DFT results

Task: estimate the optB88-vdW//r²SCAN+rVV10 result for the reaction O-H* + APTES → O-Si(OEt)2(C3H8N)* + EtOH (APTES = (3-aminopropyl)triethoxysilane) on SiOCH, modeled as methylated amorphous SiO2 with 2.8 Si-CH3 and 1.4 OH per nm² (in-plane cell area 1.45 nm²) (remark: not checked against measurements; one patch of a glass that a learned potential made; the slab may have a lower form).
Answer: ΔE, separated reactants → adsorbed products -1.31 eV, ΔE, separated reactants → separated products -0.64 eV, ΔE_rxn (separated reactants → separated products, surface annealed) -1.04 eV and desorption energy of the gaseous by-product 0.67 eV

Task: estimate the HSE06 on r²SCAN geometries result for an In atom (bonded to 6 O; 3.89 Å from the defect) at interstitial H (charge -1; as a hydroxyl; nearest metals Zn at 2.7 Å, In at 2.8 Å, Ga at 2.8 Å, In at 3.0 Å and Zn at 3.1 Å) in a-InGaZnO4 at a low density of 5.24 g/cm³ (remark: such values missed their lab check, which had only other elements; a learned potential made the glass; metals trap two of the electrons, and in HSE06 such forms are almost never as stable as charge +1; includes a lasting rearrangement of the glass; the sign means little, as η is near 1).
Answer: quadrupole coupling constant C_Q of ¹¹⁵In 104 MHz

Q: What does optB88-vdW//rev-vdW-DF2 give for the reaction Ru(EtCp)2* → Ru(cyclo[C(CHCH3)CHCHCHCH])(EtCp)* + H* on Ru(0001) precovered with 7.5 NH per nm² (slab cell with a surface area of 1.59 nm²) (remark: the same calculation in rev-vdW-DF2 missed its lab check on clean surfaces' barriers; any barrier to entering the layer is left out)?
A: The ETS relative to the gas-phase reactant is 0.03 eV.

Task: estimate the r²SCAN+rVV10 result for a nonpolar o-phase (Pbcn) HfO2 (001) film with 5 layers of metal ions and vacuum on both sides (hkl relative to a 4.9 Å × 5.7 Å × 5.2 Å cell, unpassivated) (remark: not checked against measurements).
Answer: average bond length in cation layer 1 from the surface (averaged over both surfaces) 2.020 Å, average bond length in cation layer 2 from the surface (averaged over both surfaces) 2.077 Å and average bond length in cation layer 3 from the surface (averaged over both surfaces) 2.085 Å